Simulation summary

r²SCAN gives AuTa2Si [P4/mmm] a heat of formation of -0.2 eV/atom.

r2SCAN+rVV10 predicts that ZnCrF6 [R-3] has a heat of formation of -2.7 eV/atom.

GGA-PBEsol gives MoNiAl [Imma] a heat of formation of -0.4 eV/atom.

DFT-LDA predicts that PtPdSb [F-43m] has a heat of formation of -0.2 eV/atom.

r²SCAN predicts that IrTa [Pnma] has a heat of formation of -0.6 eV/atom.

DFT-LDA predicts that Al2HfSc3C2 [P3m1] has a heat of formation of -0.5 eV/atom.

r2SCAN+D3(BJ) gives ordered W0.5Mo0.5Se1.5Te0.5 [P3m1] a heat of formation of -0.5 eV/atom.

rev-vdW-DF2 predicts that Y4ZnSi3 [P4/mmm] (remark: doubtful: it includes the strain energy of another functional's geometry) has a heat of formation of -0.5 eV/atom.

rev-vdW-DF2 predicts that AsSeBr [R3m] has a heat of formation of -0.4 eV/atom.

GGA-PBEsol gives NiCuCaP2 [I-4m2] a heat of formation of -0.8 eV/atom.

HSE06+D3(BJ) gives Al2AgCuC2O2Cl8 [P1] a heat of formation of -1.2 eV/atom.

WC gives ordered Mg0.25Hg0.75S0.5Te0.5 [Amm2] (remark: doubtful: it includes the strain energy of another functional's geometry) a heat of formation of -0.4 eV/atom.